SevenNet-l3i5+D3(BJ) (machine-learned potential) predicts that substitutional As on the P site (As_P) in orthorhombic InGaPSb in I212121 (1/8 substitution) has a substitution energy of 0.08 eV.
r²SCAN+SOC gives the (100) face of tetragonal SrCa2Ga2 in I4/mmm (film thickness 7.3 Å) a work function of 2.86 eV.
optB86b-vdW gives rhombohedral HfRu3C in R-3m a density of states within about 0.4 eV of the Fermi level of 0.332 states/eV per atom.
hybrid DFT (HSE06) predicts that substitutional As on the Ge site (As_Ge) in tetragonal PdNiGe in P4/nmm (1/8 substitution) has a substitution energy of 0.50 eV.
r²SCAN+SOC gives substitutional Al on the Pt site (Al_Pt) in trigonal Sr6RhPt in P-31c (1/4 substitution) a density of states within about 0.4 eV of the Fermi level of 0.668 states/eV per atom.
HISS gives the (101) face of tetragonal V5Cr4Ni in P4/mmm (film thickness 8.5 Å) a calculated band gap of 0.00 eV.
hybrid DFT (HSE06) gives the (11-20) face of hexagonal LaHfAu2Ga2 in P-6m2 (film thickness 6.7 Å) a calculated band gap of 0.00 eV.
hybrid DFT (HSE06) gives a neutral P interstitial in TaP in I41md (36-atom cell, P-rich) (remark: doubtful: it includes the strain energy of another functional's geometry) a formation energy of 4.85 eV.
DFT-PBEsol gives a neutral Cs interstitial in Cs2TiSb2 in Ibam (30-atom cell, from the pure elements) a formation energy of 0.12 eV.
hybrid DFT (HSE06) gives tetragonal LiAgSc2Se4 in I-4 a formation energy of -1.40 eV per atom.
vdW-DF3-opt1 predicts that a (10-10) slab of Ca2MgRh3 (thickness t ≈ 10 Å (ordered-cell indices), La substitution at the outermost Ca sites) has a density of states within about 0.2 eV of the Fermi level of 0.749 states/eV per atom.
HSE06+D3(BJ) predicts that W2S3Se in R3m has a calculated band gap of 1.35 eV.
r²SCAN+D3(BJ) gives a neutral Ir-on-Te antisite defect (Ir_Te) in trigonal La6IrTe2 in P31m (27-atom supercell) a density of states within about 0.4 eV of the Fermi level of 1.051 states/eV per atom.
HISS predicts that a neutral V-on-La antisite in MgLa2VO6 in R-3 (30-atom cell) (remark: doubtful) has a calculated widest gap near the Fermi level of 3.692 eV.
DFT (r2SCAN) gives P substituting for C (next to 3 Ta and 3 V) in Ta3V2C5 in C2/m (1 in 15) a lattice constant a of 10.35 Å, a lattice constant b of 3.124 Å, a lattice constant c of 7.590 Å, a mean distance from the doped site to its 6 nearest neighbours of 2.391 Å and a change in volume per atom of 2.841 %.
hybrid DFT (HSE06) predicts that a neutral Ir vacancy (V_Ir) (next to 5 Al, 4 Cu, 2 Ir and 1 Mo) in monoclinic MoIr4Cu3Al4 in C2 (36-atom supercell) has a density of states within about 0.4 eV of the Fermi level of 0.363 states/eV per atom.
WC predicts that monoclinic Cu3AgCd2Ge2Te8 in C2 (remark: doubtful: it includes the strain energy of another functional's geometry) has an energy of mixing from Cu2CdGeTe4 and Ag2CdGeTe4 in the I-42m structure of -0.525 meV/atom.
TM gives the (010) face of orthorhombic MgCd2STe2 in Imm2 (film thickness 13.2 Å) (remark: doubtful: it includes the strain energy of another functional's geometry) a surface energy of 0.30 J/m².
DFT (r2SCAN) gives the (001) face of pyrite-type PtN2 (film thickness 4.8 Å) (remark: doubtful: the cell's symmetry or starting geometry may have kept it from a lower structure) an electron affinity of 4.84 eV.
hybrid DFT (HSE06) gives KAlS2 in C2/c a calculated band gap of 4.52 eV.
DFT (LDA) gives a (010) slab of MoCr (approx. thickness: 11 Å, orientation: {110} (parent cubic basis), substitution: Ta for outermost Cr) a density of states within about 0.2 eV of the Fermi level of 0.878 states/eV per atom.
DFT (r2SCAN) predicts that hexagonal ScNi5 in P6/mmm has a formation energy of -0.27 eV per atom.
r²SCAN+SOC gives monoclinic PdNi3GeSi3 in Pm a density of states within about 0.4 eV of the Fermi level of 0.294 states/eV per atom.
DFT (r2SCAN) predicts that CdSiP2 in I-42d has a density of 3.956 g/cm³, a mean distance to the nearest neighbour of 2.334 Å, a lattice constant a of 5.695 Å, a lattice constant c of 10.48 Å and a mean distance from Cd to its 4 nearest neighbours of 2.567 Å. Experiment gives it a density of 3.97 g/cm³ (298 K, pycnometry) and a = 5.678, c = 10.423 Å (tetragonal).